Computed values

Crystal, System, Theory, Remark, "Log10 of an upper bound on the rate constant in s⁻¹ (300 °C, in 100 Pa of N2)"
the gas-phase reaction Zn(N(CH3)2)(C2H5) → Zn(N(CH3)2) + C2H5, -, a collision-limit estimate on PBE0-D3(BJ) with Lindemann falloff, not checked against measurements, -6.0
gas-phase reaction Ni(CH2CHCH2)Cp → Ni(CH2CHCH2) + Cp, -, a collision-limit estimate on ωB97M(2)//PBE0-D3(BJ) with Lindemann falloff, not checked against measurements; far from the other functionals, -23.7
gas-phase reaction SiF(CH3)3 → SiF(CH2)(CH3)2 + H, -, a collision-limit estimate on ωB97M-V//PBE0-D3(BJ) with Lindemann falloff, not checked against measurements, -21.2
the gas-phase reaction AlH2(dmap) → AlH(dmap) + H, dmap: 1-dimethylamino-2-propoxide, a collision-limit estimate on PBE0-D3(BJ) with Lindemann falloff, not checked against measurements, -15.2
the gas-phase reaction Al(CH3)2F → Al(CH3)2 + F, -, a collision-limit estimate on PBE0-D3(BJ) with Lindemann falloff, not checked against measurements, -42.0
the gas-phase reaction Ru(PhEt)(chd) → Ru(chd) + PhEt, "PhEt: ethylbenzene, chd: 1,3-cyclohexadiene", a collision-limit estimate on ωB97M(2)//PBE0-D3(BJ) with Lindemann falloff, not checked against measurements; far from the other functionals, -12.7
gas-phase reaction CH2CHCHCO → CH2CHCH + CO, -, a collision-limit estimate on ωB97M(2)//PBE0-D3(BJ) with Lindemann falloff, "not checked against measurements; a species has a lower, rearranged form; the products need a change of spin", -7.4
gas-phase reaction Al(Me-amd)(CH3)2 → Al(CH3)3 + CH3NCNCH3, "Me-amd: N,N'-dimethylacetamidinate", transition-state theory on PBE0-D3(BJ) with Lindemann falloff, "the same calculation in ωB97M-V missed its lab check on main-group rates; the saddle lies below the separated products; a bond opens before this saddle, over an unknown barrier", -8.9